## amorphous InGaZnO₄ cooled from the melt at 3 K/ps, In atom (bonded to 6 O; 3.23 Å from the defect) at interstitial H (charge +1; as a hydroxyl; nearest metals Ga at 2.3 Å, Ga at 2.4 Å, In at 2.6 Å, Ga at 3.0 Å and Ga at 3.0 Å)
HSE06 on r²SCAN geometries results
remark: such values missed their lab check, which had only other elements; a learned potential made the glass; the sign means little, as η is near 1
C_Q(¹¹⁵In): 250 MHz